Compound, Space group, Functional, Result
MnFePt2, I4/mmm, r2SCAN meta-GGA, highest magnetic moment on any atom 3.97 μ_B; μ0M 0.11 T; abs(P(EF)) 28 %; energy by which FM order is favored over the best competing order -138 meV per magnetic atom
KMnO4V, P2_1/c, r2SCAN+U, highest magnetic moment on any atom 3.97 μ_B; μ0M 0.00 T; energy by which FM order is favored over the best competing order -10 meV per magnetic atom